Calculations on the reaction MoH2Cp2* → MoHCp2* + H* on Si-terminated tetragonal MoSi2(112) precovered with 7.3 H per nm² (1.65 nm² cell) with harmonic transition-state theory on rev-vdW-DF2 (remark: this method missed its lab check on clean surfaces' barriers; the surface itself rearranges; any barrier to entering the layer is left out; may be too fast, as any rise to the separated fragments isn't counted) yield a decadic logarithm of the reactive sticking coefficient at 300 °C in the absence of blocking by the layer of 0.0.
Calculations on Cu substituting for Ir at the coincidence interface of IrAl(110) with Ta-terminated WC-type TaN(0001) (one solute atom per 1.14 nm², matched at 9:16 surface cells, rotated by 5.9°, TaN strained by -0.4% and -4.2%) with r²SCAN (remark: not checked against measurements; an idealized interface, with no sites tried inside the TaN) yield an energy change on moving the solute from a substitutional site in bulk IrAl to the most stable segregation site of 0.08 eV.